clean Cu(100) surface, reaction BuSH → SH* + C4H9* (BuSH = butanethiol), cell footprint 1.01 nm² by r2SCAN+rVV10 → Bader charge on the reacting Cu atom in the transition state 0.06 e, Bader charge on the reacting C atom in the transition state -0.06 e, Bader charge on the reacting S atom in the transition state -0.39 e